When a Si dangling bond (backed by three C) near the interface of Al2O3 on 4H-SiC(0001) (0.8 Å into the 4H-SiC from interface 1, the Si face, (0001), of 4H-SiC against Al2O3, total charge 0, reaction: Si• + NH3 → Si-NH2 + H) is calculated with LC-ωPBE (remark: one path at one site in one model; an end point may not be fully relaxed; the path dips below its start; not checked against measurements), the formation energy of the initial state from the neutral dangling bond and gas-phase NH₃ is 0.33 eV.